Calculated properties

Formula & Space group & System & Functional & Remark & Result \\
\hline
tantalum monocarbide (TaC) & Fm-3m, no. 225 & B_i, most stable site, B next to 3 C and 1 Ta, B taken from α-rhombohedral B & DFT (r2SCAN) & not checked against measurements & solution energy (without zero-point energy) 3.98 eV \\
BaRhGe3 & I4mm & r2SCAN structure & hybrid DFT (HSE06) & - & product ρλ of resistivity and mean free path (constant mean free path, along a) 23.2 ×10⁻¹⁶ Ω m²; product ρλ of resistivity and mean free path (constant mean free path, along c) 17.4 ×10⁻¹⁶ Ω m²; product ρλ of resistivity and mean free path (constant mean free path, from the conductivity's mean over directions) 20.9 ×10⁻¹⁶ Ω m² \\
zirconium mononitride (ZrN) & Fm-3m, no. 225 & Pt_Zr & RPBE on r2SCAN geometries & not checked against measurements & solution energy (against bulk Pt and bulk Zr) 5.04 eV \\
Rh(CH2CCH2)(CO)2 adsorbed on Si-terminated MnP-type RhSi(011) (axes b < a < c) & - & - & RPBE//rev-vdW-DF2 & the same calculation in rev-vdW-DF2 missed its lab check & formation energy (against Rh(s), CH4(g), H2O(g) and H2(g)) 6.76 eV \\
wurtzite GaN alloyed with Y at 16.7% of the cation sites & - & stress-free, one quasi-random Ga40Y8N48 cell, single domain & r2SCAN+rVV10 & this method missed its lab check & piezoelectric constant d33 7.6 pm/V; piezoelectric constant d31 -3.5 pm/V; piezoelectric constant d15 -4.7 pm/V; piezoelectric constant d33,f of a clamped film (along c) 4.80 pm/V \\
gas-phase reaction SiH4 + NH3 → SiH3(NH2) + H2 & - & - & transition-state theory on PBE0-D3(BJ) & not checked against measurements; the barrier from the reactants' complex may be much higher & log10 of the rate per molecule in s⁻¹ under 100 Pa of the co-reactant (200 °C) -13.8; log10 of the rate per molecule in s⁻¹ under 100 Pa of the co-reactant (300 °C) -10.7; log10 of the rate per molecule in s⁻¹ under 100 Pa of the co-reactant (400 °C) -8.5 \\
aqueous [Fe(NH2OH)(H2O)5]²⁺ & - & octahedral, quintet, ligand bound by 1 O on N, protonated at amine N; ligand, in any protonation state: hydroxylamine & ωB97M-V/SMD//B3LYP-D4 with no outer waters & - & HOMO energy -8.766 eV; LUMO energy (may be a diffuse state) 0.371 eV; continuum solvation energy -876.1 kJ/mol; dipole moment (about the center of mass) 5.25 D \\
rock salt-type AlN:Zn,Ta (8.33% Zn, 4.17% Ta, relative to all cations) & - & stress-free, one quasi-random Al42Zn4Ta2N48 cell & r2SCAN+rVV10 & - & effective coordination number of N 5.9; mean bond length of N 2.036 Å \\